Compound, Space group, Method, Remark, net magnetization [Bohr magnetons per atom]
V3W5Cu2, No. 57, r²SCAN, the magnetic order is undecided, 0.00
ordered Zr0.5Ti0.5CrGe, No. 11, r²SCAN, -, 0.00
V2O3 (divanadium trioxide), No. 60, r²SCAN+U, the magnetic order is undecided, 0.80
Ba2Sr2MnFeTaWO12, Cc, r²SCAN, -, 0.00
Y2CoN2, I4/mmm, GGA-PBEsol, -, 0.22
Ba2Mn2O5, No. 141, r²SCAN, -, 0.00
Tl3Co(OH)12, No. 148, r²SCAN+rVV10, -, 0.00
Pb3TiO4, Pmc21, r²SCAN+U+rVV10, -, 0.00
Mn2BN, P-6m2, r²SCAN, -, 0.00
V4WO9, No. 2, r²SCAN+U, -, 0.14
Y2MoN3, No. 6, r²SCAN, -, 0.00
HgNbSe3, P21, r²SCAN+rVV10, the magnetic order is undecided, 0.18
Li5Cd4Al2VS12, No. 81, r²SCAN, -, 0.00
Ba4CoFeN4, No. 11, r²SCAN, -, 0.00
Sc2Mn3Co, No. 12, r²SCAN, -, 0.39
SiO2 (silicon(IV) oxide), No. 148, r²SCAN+rVV10, -, 0.00
Ca3Ag4Si3, No. 71, r²SCAN, -, 0.00
TiTaO3, P1, r²SCAN+U, -, 0.00
Co6Ir, No. 166, r²SCAN, -, 1.71
NdFeTe3, No. 62, r²SCAN+rVV10, 4f moments left out; the magnetic order is undecided, 0.61
NaCl-type tin antimonide, -, r²SCAN+rVV10, -, 0.00
NaBaTiTaO6, No. 216, HSE, -, 0.00
NbFe2Rh3, No. 12, r²SCAN, the magnetic order is undecided, 1.10
YFeAsO6, No. 14, r²SCAN+U+rVV10, the magnetic order is undecided, 0.06
Cu5ScO4, No. 71, r²SCAN, -, 0.00
La2Yb2Te5, No. 12, r²SCAN+rVV10, -, 0.00
Y2MoO5, No. 12, r²SCAN, -, 0.00
Cu2CrO5, No. 88, HSE, -, 0.00
BaIrTe3, No. 129, r²SCAN, -, 0.00
FeO, Ama2, r²SCAN+U, -, 0.00
Ni3SnO5, P21/c, r²SCAN+U+rVV10, -, 0.00
Ag2Zn2O5, No. 5, r²SCAN, -, 0.00